First-principles data

Mg4As2O9 in P-3 / DFT-PBE / mean electron effective mass: 0.36 m_e